Calculations on I atom adsorbed on the Cu(111) surface with rev-vdW-DF2 (remark: this method missed its lab check on binding energies) yield a Gibbs adsorption energy within the harmonic approximation at 200 °C and 10 Pa of -1.87 eV, a Gibbs adsorption energy within the harmonic approximation at 300 °C and 10 Pa of -1.67 eV and a Gibbs adsorption energy within the harmonic approximation at 400 °C and 10 Pa of -1.47 eV.